Calculated properties

- Bi(OtBu)3 adsorbed on α-cristobalite SiO2(101) with 4.9 single silanols per nm², molecularly adsorbed at 0.61 per nm²: r2SCAN+rVV10 Bader charge on the adsorbate (net, positive for electron loss) 0.12 e, vacuum level shift ΔE$_{vac}$ due to adsorption -0.34 eV
- RuCp2 adsorbed on Ru(0001), with a quarter layer of O in hcp hollows (2×2), molecularly adsorbed at 0.99 per nm²: r2SCAN+rVV10 Bader charge on the adsorbate (net, positive for electron loss) 0.11 e, change in surface work function due to the adsorbate -1.18 eV
- atomic H adsorbed on Al/Ni-terminated NiAl(110) precovered with 0.6 Ni(Cp) per nm², 1.64 nm² surface supercell: rev-vdW-DF2 Bader charge on the adsorbate (net) -0.44 e, ΔΦ (after minus before adsorption) -0.01 eV, ω$_{max}$ of the adsorbate (harmonic) 1060 cm-1
- Mo(C$_{6}$H$_{6}$)$_{2}$ adsorbed on NH-precovered Mo(110) with 4.6 NH per nm², 1.75 nm² surface supercell: rev-vdW-DF2 Bader charge on the adsorbate (net) -0.80 e, ΔΦ (after minus before adsorption) -0.20 eV, ω$_{max}$ of the adsorbate (harmonic) 3091 cm-1
- iPrOH adsorbed on hydroxylated wurtzite ZnO(10-10), with 3.0 terminal OH, 3.0 bridging OH and 3.0 H2O per nm², molecularly adsorbed at 0.75 per nm²: r2SCAN+rVV10 Bader charge on the adsorbate (net, positive for electron loss) -0.01 e, vacuum level shift ΔE$_{vac}$ due to adsorption -0.15 eV
- CF$_{2}$/Pd(111), clean surface, molecularly adsorbed at 0.95 per nm²: r2SCAN+rVV10 Bader charge on the adsorbate (net, positive for electron loss) -0.18 e, change in surface work function due to the adsorbate 0.06 eV
- Zr(NMe2)4 adsorbed on fluorinated α-Al2O3(0001), with 15.3 bridging F per nm², molecularly adsorbed at 0.73 per nm²: r2SCAN+rVV10 Bader charge on the adsorbate (net, positive for electron loss) 0.05 e, vacuum level shift ΔE$_{vac}$ due to adsorption 0.05 eV
- CNC(CH3)NC/Rh(111): rev-vdW-DF2 Bader charge on the adsorbate (net) -0.55 e, ΔΦ upon adsorption (1 adsorbate per 1.01 nm²) -0.42 eV, ω$_{max}$ of the adsorbate (harmonic) 3066 cm-1